Computed values

| compound | system | theory | remark | initial-state ΔBE(Zn 1s) vs. the Zn mean in the defect-free film [eV] | Zn 1s binding energy shift in the initial-state approximation, relative to the same atom without the defect [eV] |
|---|---|---|---|---|---|
| In-Zn-O in the amorphous phase (In:Zn at. ratio 1:5) | Zn atom (bonded to 3 O; to 4 O without the defect; 1.87 Å from the defect) at an O vacancy holding one H (charge -1; as H on metal; the missing O was bonded to 1 In and 3 Zn; nearest metals Zn at 1.6 Å, Zn at 1.9 Å, In at 2.1 Å, Zn at 2.5 Å and Zn at 3.1 Å) | r2SCAN | not checked against measurements; a learned potential made the glass; it may ionize in a larger cell; metals trap two of the electrons, and in HSE06 such forms are almost never as stable as charge +1; without the cell's charged background, about 0.2 eV higher per unit of positive charge; with the core hole its sign may differ | 0.33 | 0.60 |
| In-Zn-O in the amorphous phase (In:Zn at. ratio 1:2) | Zn atom (bonded to 4 O; 3.93 Å from the defect) at interstitial H (charge -1; as H on metal; nearest metals Zn at 1.7 Å, In at 2.0 Å, Zn at 2.7 Å, In at 2.8 Å and Zn at 2.9 Å) | r2SCAN | not checked against measurements; a learned potential made the glass; usually not the lowest form at this charge; includes a lasting rearrangement of the glass; without the cell's charged background, about 0.2 eV higher per unit of positive charge; with the core hole its sign may differ | -0.19 | 0.01 |
| Ga-Zn-O in the amorphous phase (Ga:Zn at. ratio 1:1) | Zn atom (bonded to 4 O; 3.74 Å from the defect) at an O vacancy holding one H (charge +1; as H on metal; the missing O was bonded to 1 Ga and 2 Zn; nearest metals Zn at 1.6 Å, Zn at 1.9 Å, Ga at 2.8 Å, Ga at 3.2 Å and Ga at 3.4 Å) | r2SCAN | not checked against measurements; a learned potential made the glass; includes a lasting rearrangement of the glass; without the cell's charged background, about 0.2 eV higher per unit of positive charge; with the core hole its sign may differ | 0.26 | 0.15 |
| amorphous In-Ga-Zn oxide (In:Ga:Zn = 1:1:4) | Zn atom (bonded to 4 O; 3.18 Å from the defect) at an O vacancy holding one H (charge -1; as H on metal; the missing O was bonded to 1 Ga and 2 Zn; nearest metals Zn at 1.4 Å, Ga at 1.8 Å, Zn at 2.0 Å, Zn at 3.4 Å and In at 3.6 Å) | r2SCAN | not checked against measurements; a learned potential made the glass; it may ionize in a larger cell; metals trap two of the electrons, and in HSE06 such forms are almost never as stable as charge +1; without the cell's charged background, about 0.2 eV higher per unit of positive charge; with the core hole its sign may differ | -0.48 | 0.04 |
| amorphous 10:1:1 indium-gallium-zinc oxide | Zn atom (bonded to 4 O; 2.81 Å from the defect) at interstitial H (charge +1; as a hydroxyl; nearest metals In at 2.8 Å, Zn at 2.8 Å, In at 2.9 Å, Ga at 3.4 Å and In at 3.7 Å) | r2SCAN | not checked against measurements; a learned potential made the glass; includes a lasting rearrangement of the glass; without the cell's charged background, about 0.2 eV higher per unit of positive charge; with the core hole its sign may differ | 0.26 | -0.08 |
| amorphous InGaZnO<sub>4</sub> | Zn atom (bonded to 5 O; to 4 O without the defect; 3.17 Å from the defect) at an O vacancy holding one H (charge -1; as H on metal; the missing O was bonded to 2 Ga and 1 Zn; nearest metals Ga at 1.4 Å, Zn at 1.9 Å, Ga at 2.3 Å, Ga at 3.0 Å and Zn at 3.4 Å) | r2SCAN | not checked against measurements; a learned potential made the glass; it may ionize in a larger cell; metals trap two of the electrons, and in HSE06 such forms are almost never as stable as charge +1; without the cell's charged background, about 0.2 eV higher per unit of positive charge; with the core hole its sign may differ | -0.41 | -0.03 |
| amorphous 1:3:6 indium-gallium-zinc oxide | Zn atom (bonded to 4 O; to 5 O without the defect; 3.15 Å from the defect) at an O vacancy (charge +2; the missing O was bonded to 2 Ga and 1 Zn; nearest metals Ga at 1.8 Å, Zn at 1.9 Å, Ga at 2.7 Å, In at 3.1 Å and Zn at 3.1 Å) | r2SCAN | not checked against measurements; a learned potential made the glass; without the cell's charged background, about 0.2 eV higher per unit of positive charge; with the core hole its sign may differ | -0.32 | -0.43 |
| amorphous In-Zn oxide (In:Zn = 1:1) | Zn atom (bonded to 4 O; 3.65 Å from the defect) at an O vacancy holding one H (charge +1; as H on metal; the missing O was bonded to 1 In and 2 Zn; nearest metals Zn at 1.8 Å, In at 2.1 Å, Zn at 2.4 Å, Zn at 3.4 Å and Zn at 3.5 Å) | r2SCAN | not checked against measurements; a learned potential made the glass; the structure isn't a minimum in HSE06; without the cell's charged background, about 0.2 eV higher per unit of positive charge; with the core hole its sign may differ | 0.12 | 0.00 |
| amorphous In-Zn oxide (In:Zn = 2:1) | Zn atom (bonded to 4 O; 3.98 Å from the defect) at interstitial H (charge +1; as a hydroxyl; nearest metals In at 2.6 Å, In at 2.7 Å, In at 3.0 Å, In at 3.1 Å and In at 3.1 Å) | r2SCAN | not checked against measurements; a learned potential made the glass; includes a lasting rearrangement of the glass; without the cell's charged background, about 0.2 eV higher per unit of positive charge; with the core hole its sign may differ | -0.34 | 0.13 |
| amorphous Ga-Zn oxide (Ga:Zn = 5:1) | Zn atom (neighbours O at 1.89, 2.09 and 2.11 Å; H at 1.67 Å; nearest metal Ga at 2.70 Å; 1.67 Å from the defect) at an O vacancy holding one H (charge -1; as H on metal; the missing O was bonded to 2 Ga and 1 Zn; nearest metals Ga at 1.4 Å, Ga at 1.8 Å, Zn at 2.8 Å, Ga at 3.2 Å and Ga at 3.3 Å) | r2SCAN | not checked against measurements; a learned potential made the glass; metals trap two of the electrons; without the cell's charged background, about 0.2 eV higher per unit of positive charge; with the core hole its sign may differ | 0.49 | -0.07 |
| Ga-Zn-O in the amorphous phase (Ga:Zn at. ratio 1:5) | Zn atom (bonded to 4 O; 3.14 Å from the defect) at an O vacancy with one H 2.5 Å away (charge -1; as H on metal; the missing O was bonded to 1 Ga and 3 Zn; the metals nearest to the vacant site are Ga at 1.6 Å, Zn at 1.6 Å, Zn at 1.7 Å, Zn at 2.5 Å and Ga at 3.2 Å) | r2SCAN | not checked against measurements; a learned potential made the glass; metals trap two of the electrons, and in HSE06 such forms are almost never as stable as charge +1; without the cell's charged background, about 0.2 eV higher per unit of positive charge; with the core hole its sign may differ | -0.54 | -0.46 |
| amorphous 2:3:1 indium-gallium-zinc oxide | Zn atom (bonded to 5 O; 2.01 Å from the defect) at an O vacancy (charge +2; the missing O was bonded to 2 In, 1 Ga and 1 Zn; nearest metals In at 2.0 Å, Zn at 2.0 Å, In at 2.4 Å, Ga at 2.6 Å and Ga at 3.6 Å) | r2SCAN | not checked against measurements; a learned potential made the glass; without the cell's charged background, about 0.2 eV higher per unit of positive charge; with the core hole its sign may differ | 0.40 | -0.11 |
| Ga-Zn-O in the amorphous phase (Ga:Zn at. ratio 2:1) | Zn atom (bonded to 4 O; 3.93 Å from the defect) at an O vacancy holding one H (charge +1; as H on metal; the missing O was bonded to 3 Ga; nearest metals Ga at 1.6 Å, Ga at 2.7 Å, Ga at 3.2 Å, Ga at 3.4 Å and Zn at 3.4 Å) | r2SCAN | not checked against measurements; a learned potential made the glass; without the cell's charged background, about 0.2 eV higher per unit of positive charge; with the core hole its sign may differ | -0.18 | -0.01 |
| amorphous In-Ga-Zn oxide (In:Ga:Zn = 1:1:2) | Zn atom (bonded to 4 O; 3.76 Å from the defect) at interstitial H (charge -1; as H on metal; nearest metals Zn at 1.6 Å, In at 1.9 Å, Ga at 2.5 Å, Ga at 3.0 Å and Ga at 3.4 Å) | r2SCAN | not checked against measurements; a learned potential made the glass; usually not the lowest form at this charge; includes a lasting rearrangement of the glass; without the cell's charged background, about 0.2 eV higher per unit of positive charge; with the core hole its sign may differ | -0.22 | -0.18 |
| amorphous 5:1:6 indium-gallium-zinc oxide | Zn atom (bonded to 4 O; 3.20 Å from the defect) at an O vacancy holding two H (charge +2; as one H on metal and a hydroxyl; the missing O was bonded to 4 Zn; nearest metals Zn at 1.9 Å, Zn at 1.9 Å, Zn at 2.0 Å, Zn at 2.0 Å and Ga at 3.6 Å) | r2SCAN | not checked against measurements; a learned potential made the glass; without the cell's charged background, about 0.2 eV higher per unit of positive charge; with the core hole its sign may differ | -0.26 | 0.02 |
| amorphous 2:1:2 indium-gallium-zinc oxide | Zn atom (bonded to 4 O; 3.60 Å from the defect) at an O vacancy holding one H (charge -1; as H on metal; the missing O was bonded to 2 In and 1 Ga; nearest metals Ga at 1.6 Å, In at 1.6 Å, In at 2.8 Å, Ga at 3.2 Å and Zn at 3.5 Å) | r2SCAN | not checked against measurements; a learned potential made the glass; it may ionize in a larger cell; metals trap two of the electrons, and in HSE06 such forms are almost never as stable as charge +1; without the cell's charged background, about 0.2 eV higher per unit of positive charge; with the core hole its sign may differ | 0.24 | -0.05 |
| Ga-Zn-O in the amorphous phase (Ga:Zn at. ratio 1:2) | Zn atom (bonded to 4 O; 3.76 Å from the defect) at an O vacancy (charge 0; the missing O was bonded to 1 Ga and 3 Zn; nearest metals Zn at 1.4 Å, Ga at 1.7 Å, Zn at 2.5 Å, Zn at 2.7 Å and Zn at 2.8 Å) | r2SCAN | not checked against measurements; a learned potential made the glass; with the core hole its sign may differ | -0.15 | -0.03 |
| amorphous 2:1:3 indium-gallium-zinc oxide | Zn atom (bonded to 5 O; 2.41 Å from the defect) at interstitial H (charge -1; as a hydroxyl; nearest metals Zn at 2.3 Å, Zn at 2.4 Å, Ga at 2.7 Å, Zn at 2.9 Å and Ga at 3.0 Å) | r2SCAN | not checked against measurements; a learned potential made the glass; it may ionize in a larger cell; metals trap two of the electrons, and in HSE06 such forms are almost never as stable as charge +1; without the cell's charged background, about 0.2 eV higher per unit of positive charge; with the core hole its sign may differ | -0.34 | -0.11 |
| amorphous In-Ga-Zn oxide (In:Ga:Zn = 3:2:1) | Zn atom (bonded to 3 O; to 4 O without the defect; 2.63 Å from the defect) at an O vacancy (charge +2; the missing O was bonded to 1 Ga and 3 Zn; nearest metals Zn at 2.4 Å, Zn at 2.5 Å, Zn at 2.6 Å, Ga at 2.7 Å and In at 3.1 Å) | r2SCAN | not checked against measurements; a learned potential made the glass; without the cell's charged background, about 0.2 eV higher per unit of positive charge; with the core hole its sign may differ | 0.44 | 0.77 |
| In-Zn-O in the amorphous phase (In:Zn at. ratio 1:3) | Zn atom (bonded to 4 O; 3.73 Å from the defect) at an O vacancy holding two H (charge 0; as two H on metals; the missing O was bonded to 4 Zn; nearest metals Zn at 1.7 Å, Zn at 2.0 Å, Zn at 2.5 Å, Zn at 3.1 Å and Zn at 3.4 Å) | r2SCAN | not checked against measurements; a learned potential made the glass; includes a lasting rearrangement of the glass; with the core hole its sign may differ | -0.21 | 0.04 |
| amorphous 1:2:1 indium-gallium-zinc oxide | Zn atom (bonded to 5 O; to 6 O without the defect; 2.65 Å from the defect) at an O vacancy (charge 0; the missing O was bonded to 2 Ga and 1 Zn; nearest metals Ga at 1.6 Å, Ga at 1.9 Å, Zn at 2.6 Å, Ga at 3.0 Å and Ga at 3.1 Å) | r2SCAN | not checked against measurements; a learned potential made the glass; with the core hole its sign may differ | 0.14 | 0.13 |